When Co3Pt4Cu intermetallic (P4/mmm, No. 123) is calculated with PBEsol, the elastic constant C13 is 189.1 GPa, the elastic constant C33 is 322.9 GPa, the elastic constant C44 is 134.1 GPa, the largest spin moment on one atom is 1.919 μB, the Poisson's ratio (Hill average) is 0.302 and the longitudinal speed of sound in a polycrystal is 4.916 km/s. We ran r2SCAN on a (110)-oriented surface of Ti3Se (titanium selenide) (I-4, No. 82) (14.2 Å thick film) and found that its mean distance to the nearest neighbour is 2.567 Å, its distance between the film's outermost nuclei is 12.63 Å and its shortest distance between two atoms is 2.525 Å. When the neutral As vacancy (V_As) in a sheet of SiAsS (calculated in a cell of 36 atoms) is calculated with r2SCAN, the theoretical widest gap near the Fermi level is 0.595 eV and the theoretical gap between filled and empty levels is 0.324 eV. When Ga3AlPAs3(11-20) (P3m1, No. 156) (9.9 Å thick film) is calculated with LDA, the ionization energy is 5.5 eV. When Ga incorporated on the Mg sublattice (Ga_Mg) (site 2 of 2) in beta-MgMoO4 (25% Ga doping) is calculated with r2SCAN, the lattice constant a is 10.17 Å, the lattice constant b is 9.189 Å, the lattice constant c is 7.070 Å, the mean distance from the doped site to its 6 nearest neighbours is 1.999 Å and the change in volume per atom is -2.169 %. We ran HSE06 on a 2D sheet of ScBiTe3 (scandium bismuth telluride) (remark: doubtful) and found that its electron affinity is 4.6 eV. When the (100) surface of Ti2RuNiGe2 (Pmn21) (11.4 Å film) is calculated with PBEsol, the work function is 4.4 eV. When the neutral Sn vacancy (V_Sn) (site 3 of 3) in Sn4Ge4SSe7 (Pm, No. 6) (calculated in a cell of 32 atoms) is calculated with HSE06, the theoretical widest gap near the Fermi level is 0.588 eV and the theoretical gap between filled and empty levels is 0.588 eV. When a (100)-oriented surface of SrNi2Ga2 intermetallic (I4/mmm, No. 139) (12.4 Å thick film) is calculated with N12 (remark: doubtful: it includes the strain energy of another functional's geometry), the surface energy is 1.1 J/m2. We ran rMS-RPBEl on Co2Hf3Si4 (cobalt hafnium silicide) (C2/m, No. 12) (remark: doubtful: it includes the strain energy of another functional's geometry) and found that its formation energy is -0.7 eV/atom. When a (110)-oriented surface of AgCu4 intermetallic (P4/nmm, No. 129) (7.6 Å thick film) is calculated with PBEsol, the mean distance to the nearest neighbour is 2.462 Å, the distance between the film's outermost nuclei is 6.142 Å and the shortest distance between two atoms is 2.399 Å. When Sr2TaNbN2O4 (I4) is calculated with PBEsol, the mean electron effective mass is 0.53 m_e.